First-principles data

Calculations on a Sn_As center in As2Ga2Sr (P2/m) (Wyckoff 2n, x = 0.26, y = 0.5, z = 0.53) with HSE06 yield a (0/-) level relative to the valence band maximum of 0.01 eV and a (0/-) level's depth below the conduction band minimum of 0.81 eV.

Calculations on CuO7SrV2(100) surface (Pnma) (Sr termination above 2 O, from the bulk band edges) with r²SCAN yield a valence band maximum below the vacuum level of 4.87 eV.

With r²SCAN, we obtain for Ba5Ga5Sn(0001) surface (P-6m2) (half a plane of Ba termination above BaGa) a work function Φ of 2.25 eV.

With r2SCAN+rVV10, we obtain for N2O6Pd(10-1) surface (P21/c) (half a plane of O termination above N, O, half a plane of O, half a plane of O, Pd, N, O, half a plane of O and 2 O) an O surface-atom displacement along the outward normal, referenced to the slab center of -0.52 angstrom.

Calculations on a v_Fe^0 center in full-Heusler AlCo2Fe (at the Fe-rich extreme) with r²SCAN (remark: ends as Co on Fe's site beside a vacancy of Co) yield a defect formation enthalpy ΔHf of 2.31 eV.

With RPA+ on HSE06's orbitals, we obtain for Na hopping between interstitial positions in wurtzite AlN (charge state +1) (remark: r2SCAN's barrier changed by +0.40 eV from the smaller supercell to the larger, so it may not be converged in the cell's size; r2SCAN's value in the smaller cell, where this and the later corrections are taken, differs from the larger cell's by 0.42 eV; this method missed its lab check) a migration barrier in the (0 0 1) plane of 1.57 eV.

With r2SCAN with HSE06 band edges, we obtain for a N_i center in AlGaN2 (I-42d) (remark: further charges may be stable) an emission FWHM at 300 K for hole capture in charge state 0 of 0.74 eV.

Calculations on IOSc(100) surface (C2/m) (I termination above I and 2 Sc) with r2SCAN+rVV10 yield an I surface-atom displacement along the outward normal, referenced to the slab center of 0.01 angstrom.

With PBE0, we obtain for a Sr_Hf center in m-HfO2 (remark: the host may rearrange around Sr_Hf(0)) a (0/2-) level relative to the valence band maximum of 1.59 eV.

Calculations on CoTi2(111) surface (Fd-3m) (3 Ti termination above Co and, on the other side, Co termination above 3 Ti) with r²SCAN yield a γ_avg of 2.16 J/m2 and a mean tensile surface stress averaged over in-plane directions of 2.3 N/m.

Calculations on the F_O-O_i complex in α-Al2O3 (R-3c) with HSE06 (remark: the host may rearrange around F_O–O_i(+1); F_O–O_i(0) has rearranged away from the named sites) yield a metastable (+/0) level relative to the valence band maximum of 3.26 eV and a metastable (+/0) level's depth below the conduction band minimum of 4.84 eV.

Calculations on Y4Si2O7S3 (I41/amd) with r2SCAN with HSE06 band edges yield a p-type limit of EF − EV of 0.78 eV and a depth of the n-type pinning level below EC of 0.80 eV.